Calculated properties

amorphous Ga-Zn oxide (Ga:Zn = 1:2), O atom (bonded to 1 Ga and 3 Zn; 3.47 Å from the defect) at interstitial H (charge -1; as a hydroxyl; nearest metals Ga at 2.3 Å, Ga at 2.5 Å, Ga at 2.6 Å, Zn at 3.1 Å and Zn at 3.1 Å) by DFT (r2SCAN) (remark: such values missed their lab check; a learned potential made the glass; metals trap two of the electrons, and in HSE06 such forms are almost never as stable as charge +1) => oxygen-17 quadrupolar coupling C_Q 1.40 MHz, electric-field-gradient (EFG) asymmetry η 0.78
a free-standing (100) film of 4 cation layers cut from monoclinic (P21/c) ZrO2, bare by r2SCAN+rVV10 (remark: the same calculation in HSE06 missed its lab check; the k-mesh can miss a band edge) => ionisation potential from the bulk valence band maximum averaged over the two faces 7.78 eV
reaction Ti(cyclo[CCHCHCHCH])(Cp)* → Ti(Cp)* + cyclo[CCHCHCHCH]* on Al-terminated Al3Ti(110) by rev-vdW-DF2 (remark: this method puts whole depositions too far uphill) => ΔE_rxn (species adsorbed separately) 0.36 eV
the gas-phase ion-pair formation e⁻ + MgCl(NH2) → Mg(NH2)⁺ + Cl⁻ + e⁻ by PBE0-D3(BJ)//ωB97X-D3(BJ) (remark: not checked against measurements) => minimum energy thermochemically required for the reaction at 0 K 8.40 eV
amorphous oxide of Ga and Zn in the atomic ratio 1:1, Zn atom (neighbours O at 1.96, 2.04 and 2.35 Å; H at 1.60 Å; nearest metal Ga at 2.64 Å; 1.6 Å from the defect) at an O vacancy holding one H (charge -1; as H on metal; the missing O was bonded to 1 Ga and 3 Zn; nearest metals Ga at 1.5 Å, Zn at 1.7 Å, Zn at 1.8 Å, Zn at 2.0 Å and Ga at 3.3 Å) by DFT (r2SCAN) (remark: not checked against measurements; a learned potential made the glass; metals trap two of the electrons, and in HSE06 such forms are almost never as stable as charge +1; without the cell's charged background, about 0.2 eV higher per unit of positive charge; with the core hole its sign may differ) => initial-state Zn 1s core-level shift (CLS) from the mean Zn binding energy in the defect-free film 1.19 eV, ΔEB(Zn 1s, initial state) with respect to the same site in the defect-free cell 0.86 eV
gas-phase dissociation Hf(NMe2)2(OH) → Hf(NMe2)2 + OH by B2GP-PLYP-D3(BJ)//ωB97X-D3(BJ) (remark: not checked against measurements) => dissociation energy at 0 K 5.44 eV
SiO2 on Si(111), O atom (bonded to 2 Si at 1.62 to 1.63 Å with an angle of 120°; 2.7 Å from the defect's centre; 5.8 Å into the amorphous SiO2 from the interface) at an O vacancy (charge 0; 5.1 Å into the amorphous SiO2 from the interface) in a stack by r2SCAN ΔSCF on HSE06 geometries (remark: atoms' shifts narrowly missed their lab check; one small model of the interface) => O 1s binding energy shift relative to the average inside the defect-free amorphous SiO2 -0.12 eV
surface reaction PH2_ads → PH_ads + H_ads on single-crystal Rh(211) by harmonic transition-state theory on rev-vdW-DF2 (remark: this method missed its lab check on barriers; no saddle, as the path falls straight to the products) => log10 of the forward rate constant in s⁻¹ at 200 °C 11.8, log10 of the forward rate constant in s⁻¹ at 300 °C 11.9, log10 of the forward rate constant in s⁻¹ at 400 °C 11.9, log10(k_rev/s⁻¹) at 300 °C, per site at unit coverages -0.4
methyl-functionalized amorphous SiO2 (model of SiOCH) with 2.8 Si-CH3/nm² and 1.4 OH/nm², iodoethane adsorbed, in-plane cell area 1.45 nm², pressure of the gas 10 Pa by transition-state theory on ωB97M-V//r2SCAN+rVV10 (remark: not checked against measurements; one patch of a glass that a learned potential made; the slab may have a lower form) => base-10 logarithm of the equilibrium fractional coverage of the intact adsorbate at 250 °C, without reactions -7.8
C2H2/Pt(111) by RPBE//rev-vdW-DF2 (remark: the same calculation in rev-vdW-DF2 missed its lab check on binding energies) => Gibbs free energy change on adsorption (harmonic) at 200 °C and 10 Pa -0.63 eV, Gibbs free energy change on adsorption (harmonic) at 300 °C and 10 Pa -0.37 eV, Gibbs free energy change on adsorption (harmonic) at 400 °C and 10 Pa -0.11 eV
HfCl4 on clean monoclinic WO3(001), molecular adsorption, coverage 0.92 nm⁻² by r2SCAN+rVV10 => shortest interfacial Cl-W bond, adsorbate Cl to substrate W 2.78 Å, shortest interfacial Hf-O bond, adsorbate Hf to substrate O 2.29 Å, largest adsorption-induced change in Hf-Cl bond length 0.159 Å
pseudomorphic Re/Pd(111) by DFT (PBEsol) (remark: the same calculation in r2SCAN+rVV10 missed its lab check on wetting) => wetting energy per atom for monolayer 1 (relative to unstrained bulk metal, negative if wetting is favorable) 0.72 eV, energy cost per atom of growing monolayer 2 from strain-free bulk metal -0.33 eV, energy cost per atom of growing monolayer 3 from strain-free bulk metal 0.07 eV, surface energy change Δγ at 1 ML, with the film metal referenced to its bulk 1.78 J m-2, first-layer binding energy per atom with respect to isolated gas-phase atoms (positive if bound) 8.07 eV, overlayer-to-subsurface energy difference per atom, E_sub − E_surf, for the first ML capped by one substrate layer -0.80 eV
cubic NiSi2 (Fm-3m), random distribution of B on the Si sublattice, 2.9 defects per 100 lattice sites, i.e. 4% of the Si sublattice by DFT (PBEsol) => minimum B–B nearest-neighbor distance 2.72 Å, minimum B–Ni nearest-neighbor distance 2.17 Å, minimum B–Si nearest-neighbor distance 2.50 Å, minimum Ni–Ni nearest-neighbor distance 3.27 Å, minimum Ni–Si nearest-neighbor distance 2.22 Å, minimum Si–Si nearest-neighbor distance 2.59 Å
molybdenum cluster (n = 3) on a monolayer MoSe2 support, most favorable stacked or standing-up configuration by r2SCAN+rVV10 => closest Mo···Mo contact within the cluster 2.08 Å, shortest distance to a surface Se atom 2.49 Å, net Bader charge of the cluster 0.73 e, ms of the cluster (Hirshfeld, net) 1.1 μB, cluster–support adhesion energy, E_adh (gas-phase cluster fixed in the adsorbed geometry as reference, positive for binding) 2.84 eV
CHCHC adsorbed at the Ni-terminated (100) face of δ-Ni2Si, with axes b < a < c by RPBE//rev-vdW-DF2 (remark: the same calculation in rev-vdW-DF2 missed its lab check) => formation energy (reference species: CH4(g), H2(g)) 4.66 eV
amorphous In-Ga-Zn oxide (In:Ga:Zn = 4:2:3), Ga atom (with a share of the trapped electrons; neighbours O at 1.86, 1.90 and 1.94 Å; nearest metal In at 2.76 Å; 3.07 Å from the defect) at interstitial H (charge -1; as a hydroxyl; nearest metals Zn at 2.7 Å, Ga at 2.7 Å, Zn at 2.7 Å, In at 2.8 Å and In at 3.0 Å) by LAK on r2SCAN geometries (remark: such values missed their lab check; a learned potential made the glass; metals trap two of the electrons, and in HSE06 such forms are almost never as stable as charge +1; includes a lasting rearrangement of the glass) => ⁷¹Ga quadrupole coupling constant (C_Q) 17.8 MHz, electric-field-gradient (EFG) asymmetry η 0.70
unsupported 2-cation-layer Hf0.5Zr0.5O2 (010) slab cleaved from the monoclinic P21/c phase, Hf planes alternating with Zr planes, no capping or adsorbates by r2SCAN+rVV10 (remark: not checked against measurements; it may have no barrier to the lower form; only metastable) => average bond length of 2-fold coordinated O at the surface with the lower vacuum level 1.98 Å, ⟨q_Bader⟩ of O bound to 2 cations at the lower-E_vac surface -1.21 e, average bond length of 3-fold coordinated O at the surface with the lower vacuum level 2.14 Å, ⟨q_Bader⟩ of O bound to 3 cations at the lower-E_vac surface -1.35 e
bare Cu(110), recoil ejection of Cu from the surface, kick along the outward normal to the Cu atom, which has 7 Cu-Cu bonds to the surface and is outermost, 0.72 nm² cell at 0 K by r2SCAN+rVV10 on r2SCAN geometries (remark: the same calculation in r2SCAN missed its lab check on differences between elements' cohesive energies) => unrelaxed removal energy of neutral Cu (all atoms fixed) 4.48 eV
bulk MgF2 (P42/mnm), etch reaction MgF2(s) + TMEDA(g) → MgF2(TMEDA)(g) (TMEDA = tetramethylethylenediamine) by rev-vdW-DF2//r2SCAN+rVV10 (remark: only r2SCAN+rVV10 has a lab check's verdict) => overall reaction energy per removed atom 1.76 eV
the gas-phase reaction ReI(CO)5 → ReI(CO)4 + CO by r2SCAN-D4//PBE0-D3(BJ) (remark: not checked against measurements) => ΔH_diss(298 K) of the bond 142.6 kJ/mol
surface reaction CH3C(O)O_ads → CH2C(O)O_ads + H_ads on single-crystal Mo(110) by RPBE//rev-vdW-DF2 => activation barrier relative to the adsorbed reactant 0.81 eV
bare Ir(111), O atom (bonded to C) of intact adsorbed CO, coverage 0.98 per nm² by RPBE ΔSCF on r2SCAN+rVV10 geometries (remark: not checked against measurements) => O 1s core-level shift (CLS) from O bound to C in gas-phase CO after conversion to the vacuum scale by adding the adsorbate-free surface's work function -5.15 eV
H-covered 4H-SiC(11-20), reaction SiHCl(g) + H* → SiH2Cl* (insertion in a surface bond) at a surface Si atom, 1.07 nm² cell by transition-state theory on rev-vdW-DF2//r2SCAN+rVV10 (remark: not checked against measurements) => log₁₀ of the rate of crossing the barrier from the gas, per free site, in s⁻¹, at p = 1 Torr and T = 1100 °C 2.6, log₁₀ of the rate of crossing the barrier from the gas, per free site, in s⁻¹, at p = 1 Torr and T = 1350 °C 2.5, log₁₀ of the rate of crossing the barrier from the gas, per free site, in s⁻¹, at p = 1 Torr and T = 1600 °C 2.5, log k (base 10, s⁻¹) referenced to the adsorbed state, T = 1100 °C 11.0, log k (base 10, s⁻¹) referenced to the adsorbed state, T = 1350 °C 11.2, log k (base 10, s⁻¹) referenced to the adsorbed state, T = 1600 °C 11.3
bare anatase TiO2(101), O atom (in Cl3MoO; bonded to Mo, and to Ti of the surface) of reacted MoOCl4 (split into Cl3MoO (on O and Ti) and Cl (on Ti)), coverage 0.86 per nm² by PBEsol ΔSCF on r2SCAN+rVV10 geometries (remark: its lab check passed, but had no case like this; other products may be lower) => EB(O 1s) (adsorbate-free surface E_vac = 0, calibrated to one experimental line) 537.15 eV, O 1s binding energy shift relative to the substrate peak 1.49 eV
gas-phase negative ion formation via e⁻ + GeH2(C2H4) → GeH(C2H4) + H⁻ by ωB97M-V//ωB97X-D3(BJ) (remark: not checked against measurements) => minimum energy thermochemically required for the reaction at 0 K 2.06 eV
Mg in place of one Si atom in the top plane of the Co/Si-terminated CoSi(100) surface by RPBE on rescaled rev-vdW-DF2 geometries (remark: the same calculation in rev-vdW-DF2 missed its lab check on pure metals) => energy of segregation from the corresponding site 4.4 Å deep to this site (negative if favorable) -0.55 eV
diamond cubic Si (Fd-3m), interstitial Fe next to interstitial H, charge +1, spin 1, about Cs symmetry, nucleus: Fe with 9 Si at 2.30 to 2.83 Å, part of the defect and with the most spin by DD-PBE0 on HSE06 geometries (remark: transition-metal guests' couplings missed their lab check; the orbital term is left out, and may be large) => ⁵⁷Fe isotropic HFC constant -14.8 MHz, b(⁵⁷Fe) in A∥ = a + 2b -3.45 MHz
gaseous SiMe2(OiPr)⁺, singlet, cation of: isopropoxodimethylsilicon by ωB97X-D3(BJ) => stockholder (Hirshfeld) charge on Si 0.72 e, Hirshfeld group charge of each methyl ligand 0.09 e, sum of Hirshfeld atomic charges over the isopropoxido ligand 0.08 e
(001)-oriented polar orthorhombic Hf0.5Zr0.5O2 (space group Pca2_1) between short-circuited (110)-oriented iridium electrodes, thickness = 8 cation planes, ordered alloy configuration, misfit strain applied to the fcc Ir electrodes, abrupt interfaces and a single domain assumed, polarization w.r.t. nonpolar cubic fluorite by RPBE on r2SCAN+rVV10 geometries (remark: not checked against measurements) => out-of-plane electric field in the film (negative when opposite to the polarization) 0.6 MV/cm
gas-phase reaction SnH3(vinyl) → SnH2 + C2H4 by PBE0-D3(BJ) (remark: not checked against measurements) => enthalpy of activation at 298 K (one step) 209.5 kJ/mol, molar entropy of activation for one step at 298 K and 1 bar -2 J/(mol K)
amorphous Al2O3 with 7.2 OH per nm², MoO2Cl2 adsorbed on a full inhibitor layer of 1,2,4-triazole (bound by triazole + OH* → C2H2N3* + H2O; 2.7 per nm²), less one molecule per cell,, 1.11 nm² cell by r2SCAN+rVV10 (remark: not checked against measurements; one patch of a glass that a learned potential made; the slab has a lower form) => molecular adsorption energy (negative if bound) -1.43 eV
gas-phase reaction Ta(NtBu)(OEt)3 → Ta(NtBu)(OEt)2 + OEt by a collision-limit estimate on PBE0-D3(BJ) (remark: not checked against measurements) => upper limit of log10 k∞ (k∞ in s⁻¹) at 200 °C -28.8, upper limit of log10 k∞ (k∞ in s⁻¹) at 300 °C -20.0, upper limit of log10 k∞ (k∞ in s⁻¹) at 400 °C -13.8